DFT results

In3PO7 (space group #160) was studied in PET-OMat-S (machine-learned potential), where its Voigt–Reuss–Hill shear modulus equals 25.45 GPa, its VRH Young's modulus equals 70.75 GPa, its elastic modulus C11 equals 119.3 GPa, its elastic modulus C12 equals 83.40 GPa, its elastic modulus C13 equals 106.5 GPa and its elastic modulus C33 equals 190.5 GPa.